atomic Ir adsorbed on Al/Ir-terminated IrAl(110) precovered with 5.9 Al(CH3) per nm², in-plane cell area 1.02 nm² by rev-vdW-DF2 -> shortest Ir–Al bond length between adsorbate and surface 2.43 Å, shortest adsorbate-surface Ir-Ir bond length 2.87 Å